First-principles data

ReRu3Si4 in R3, no spin by r²SCAN → formation energy -0.55 eV per atom
tetragonal Bi9VO16 in P4/n by HSE06 → theoretical smallest direct gap 3.84 eV, theoretical fundamental gap including spin–orbit effects 3.41 eV
Heusler Co2ZrSn in Fm-3m by r²SCAN → formation energy -0.39 eV per atom
hexagonal CsTaMo3Se6S2 in P-6m2 by HSE06 → theoretical E_g 1.89 eV